First-principles data

At the MEAM (force field) level, fcc Ir in Fm-3m (+3.6% uniaxial strain along [001]) shows an energy relative to the unstrained cell of 24.94 meV/atom and a uniaxial stress, positive in tension of 15.77 GPa. At the PET-MAD-S 1.6 (machine-learned potential) level, wurtzite AlN in P63mc (-0.75% uniaxial strain along [11-20]) shows an energy relative to the unstrained cell of 0.587 meV/atom and a uniaxial stress, positive in tension of -2.477 GPa. At the MACE-MPA-0 (machine-learned potential) level, tetragonal YC2 in I4/mmm (+1.5% shear strain between [001] and [100]) shows an energy relative to the unstrained cell of 0.076 meV/atom and a shear stress of 0.115 GPa. According to WC, Mg2Si in Fm-3m (-3% uniaxial strain along [001]) has an energy relative to the unstrained cell of 7.167 meV/atom and a uniaxial stress, positive in tension of -3.543 GPa. At the PET-OMAD-S+D3(BJ) (machine-learned potential) level, trigonal GaAl₂N₃ in P3m1, No. 156 (biaxially strained by -2% in the (0001) plane) shows an energy relative to the unstrained cell of 12.65 meV/atom and a mean in-plane stress, positive in tension of -9.845 GPa. At the rigid-ion Morse (force field) level, rutile tin dioxide (biaxially strained by +4.5% in the (001) plane) shows an energy relative to the unstrained cell of 55.95 meV/atom and a mean in-plane stress, positive in tension of 15.34 GPa. According to DFT (PBEsol), β-cristobalite silica in I4̄2d, No. 122 (ε_biax = +3% in the (001) plane, all other strains zero) has an energy relative to the unstrained cell of 3.355 meV/atom and a mean in-plane stress, positive in tension of 1.290 GPa. According to PET-MAD-S 1.6 (machine-learned potential), CuAu-ordered GaAlN₂ (biaxially strained by -0.5% in the (001) plane) has an energy relative to the unstrained cell of 0.494 meV/atom and a mean in-plane stress, positive in tension of -1.461 GPa.